- CaMgO2 [P3121]: DSH calculated lowest direct bandgap 6.920 eV
- LaSeO3F [#2], uniaxial ε_[001] = -4.5%, ε⊥ = 0: HSE calculated lowest direct bandgap 5.796 eV
- La3LuO6 [#156], uniaxial strain ∥ [0001]: +3.6%: HSE calculated lowest direct bandgap 5.498 eV
- InTaO4 [Cmmm], +1% uniaxial strain along [100]: DD-RSH-CAM calculated lowest direct bandgap 4.969 eV
- Ga3AlPAs3 [#25]: DFT-LDA calculated lowest direct bandgap 0.863 eV
- MgCd2S3 [P-3m1], -1.5% biaxial strain in the (0001) plane: r²SCAN calculated lowest direct bandgap 1.962 eV
- thortveitite-type In2Si2O7, uniaxial ε_[001] = +2%, ε⊥ = 0: HSE calculated lowest direct bandgap 4.671 eV, elastic strain energy 3.623 meV per atom, uniaxial stress σ (positive in tension) 4.808 GPa
- NaGeCl3 [#161], biaxially strained by +0.75% in the (0001) plane: r²SCAN+D3(BJ)-ATM calculated lowest direct bandgap 4.047 eV
- MoSnS4 [I-4]: evGW0@PBEsol (remark: doubtful) calculated lowest direct bandgap 0.761 eV
- AlBAs2 [#160]: rMGGAC calculated lowest direct bandgap 1.482 eV
- Sn3S2BrCl [#8]: DD-RSH-CAM+SOC calculated lowest direct bandgap 1.148 eV
- NOClF4 [#108], at a pressure of 1.5 GPa: DSH calculated lowest direct bandgap 6.553 eV
- Li9NTe3 [#221]: HSE calculated lowest direct bandgap 2.690 eV
- Pb2Sb2O4BrCl [Amm2], +0.8% uniaxial strain along [001]: sX-LDA calculated lowest direct bandgap 2.558 eV
- SrZn2O3 [#71]: HSE calculated lowest direct bandgap 3.652 eV
- SrAlInSnO6 [#146], biaxially strained by +1% in the (11-20) plane: HSE calculated lowest direct bandgap 4.497 eV